DFT results

Formula & Space group & System & Functional & Remark & Result \\
\hline
reaction CH3NH* → CH2NH* + H* on Si-terminated ZrSi2(021) (axes c < a < b) & - & - & rev-vdW-DF2 & not checked against measurements & reaction energy (each species adsorbed separately) 0.50 eV \\
interstitial hydrogen in amorphous indium gallium oxide (In:Ga = 2:1) & - & q = +1, hydroxyl with O–Ga = 1.86 Å and O–In = 2.16 Å, next O at 1.51 Å from H & DFT-r2SCAN & a learned potential made the glass; this method's wavenumbers just missed their lab check & harmonic O-H stretch wavenumber 2578 cm-1; O-H bond length 1.026 Å; Bader charge of H 0.63 e \\
F-terminated m-HfO$_{2}$($\bar{1}$11) (18.3 F nm⁻²) & - & top Hf atom (originally bonded to already come out onto the surface, 6.3 Å from its site, and has 6 F) carrying 2 hfac (the surface has 2 F fewer), reconstructed surface, 1.31 nm² cell & r2SCAN+rVV10 & crowded by its periodic images; the surface has many rebuilt forms, and lower ones may exist; the surface is metastable, as it has a lower form & Bader charge of the Hf atom 2.85 e; total Bader charge of the ligands -1.24 e; outward displacement of the Hf atom -0.16 Å; length of the Hf atom's shortest bond to the surface 2.06 Å; number of the Hf atom's remaining bonds to the surface 3 \\
a 6-atom Bi cluster on Ru(0001) & - & lowest form found, unreacted with the surface & DFT-PBEsol & the same calculation in r2SCAN+rVV10 missed its lab check; a larger cell may hold a lower, longer shape & binding energy per atom against isolated adatoms (positive if bound) 0.00 eV; energy to detach one atom as an isolated adatom -0.23 eV; binding energy per atom against free atoms (positive if bound) 4.57 eV; energy to split into adsorbed clusters of 4 and 2 atoms -0.39 eV; energy to split into adsorbed clusters of 3 and 3 atoms -0.48 eV \\
lone Sc atom on a substrate-free pristine 1H-TaS$_{2}$ single layer & - & - & RPBE on rev-vdW-DF2 geometries & not checked against measurements & barrier to pass through the sheet from where it lands 4.10 eV \\
reaction MoOCl$_{4}$* + SiH$_{3}$* → MoOCl$_{3}$* + SiH$_{3}$Cl* on the Si-terminated tetragonal MoSi$_{2}$(112) surface & - & - & rev-vdW-DF2 & this method missed its lab check; the surface itself rearranges; the path may rise further; only an estimate, as no saddle converged & activation barrier from the separately adsorbed reactants 0.52 eV \\
α-cristobalite SiO$_{2}$(101) with 4.9 Q3 silanols (single Si-OH) per nm² & - & reaction O-SiH3* + N2H4 → O-SiH2(NHNH2)* + H2 (co-reactant's ligand exchange; following O-H* + SiH3(NiPr2) → O-SiH3* + HNiPr2; the grafted Si is bonded to one O of the surface), A = 1.63 nm² per surface cell & r2SCAN+rVV10 & - & Si-N distance at the transition state (a bond that the reaction forms) 1.86 Å; H-O distance at the transition state (a bond that the reaction forms) 1.72 Å; H-H distance at the transition state (a bond that the reaction forms) 1.04 Å; N-H distance at the transition state (a bond that the reaction breaks) 1.05 Å; O-H distance at the transition state (a bond that the reaction breaks) 1.18 Å; Si-H distance at the transition state (a bond that the reaction breaks) 2.05 Å \\
aqueous reaction HF + Si(OH)3(C(SiH3)3) → SiF(OH)3 + SiH3(CH(SiH3)2) & - & pure water as a continuum only, non-dissociated solutes at 1 mol/L & PBE0-D3(BJ)/SMD//B3LYP-D4 & checked against only a few measurements; the continuum hydrates HF too weakly & Gibbs energy of reaction at 25 °C -114.3 kJ/mol \\
CCCO on the (111) surface of copper & - & - & rev-vdW-DF2 & this method missed its lab check & formation energy (against CH4(g), H2O(g) and H2(g)) 6.38 eV \\
aqueous cleavage of the Si-Si bond of SiH2(OH)-SiH2CH3 (a cluster model of carbon-doped silicon) by OH⁻ & - & 3 additional explicit H₂O, etchant at 1 mol L⁻¹, associative reaction path & r2SCAN-D4/SMD//B3LYP-D4 & this method missed its lab check; the change with temperature is unreliable & log10 of the Eyring rate per bond in s⁻¹ (80 °C, 1 mol/L of etchant) 2.7 \\
one K atom on free-standing pristine monolayer 1H-MoTe2 & - & where it lands & r2SCAN+rVV10 & - & Bader charge of K 0.88 e; shortest K-Te distance 3.42 Å \\
Sn adatom on Ta(110) & - & adsorption only, no surface reaction & DFT-PBEsol & the same calculation in r2SCAN+rVV10 missed its lab check; the program warned about an electronic state & binding energy against the free atom (positive if bound) 4.35 eV \\
amorphous InGaZnO4 & - & O atom (of a hydroxyl; neighbours Zn at 1.94 Å (which has 4 O), In at 2.09 Å (5 O); H at 0.972 Å; 0.97 Å from the defect) at interstitial H (charge +1; as a hydroxyl; nearest metals In at 2.6 Å, Ga at 2.7 Å, Zn at 2.7 Å, Zn at 2.8 Å and Ga at 3.0 Å) & LAK with a full core hole on r2SCAN geometries & such values missed their lab check; a learned potential made the glass & shift of the onset of the O K-edge absorption (relative to the same atom without the defect) 1.56 eV; shift of the centroid of the O K-edge absorption (relative to the same atom without the defect) 0.83 eV \\
Al3Sc & Pm-3m & Cu on Sc's site at the antiphase boundary on (111), with a shift of 1/2[1-10] & r2SCAN (VASP) & - & relaxation volume (far from the fault) -4.7 Å³ \\
Ti(HF)NF2 adsorbed on N/Ti-terminated TiN(100) & - & - & rev-vdW-DF2 & a bond is so stretched that an adsorbate may be little more than its pieces; some starts fell apart, so it may be short-lived & net Bader charge on the adsorbate -0.87 e; work function change on adsorption (one adsorbate per 1.07 nm²) 0.59 eV; highest harmonic wavenumber of the adsorbate 2647 cm-1 \\
zinc-blende indium(III) phosphide & - & substitutional gold on the indium site, μ$_{tot}$(q = -1) = 1 μB, μ$_{tot}$(q = -2) = 0 μB & DD-r2SCAN & such values missed their lab check & vertical emission energy if radiative (electron capture at charge -1) 0.44 eV; vertical photoionization energy (electron release from charge -2) 0.72 eV; vertical emission energy if radiative (hole capture at charge -2) 0.76 eV; vertical photoionization energy (hole release from charge -1) 1.04 eV \\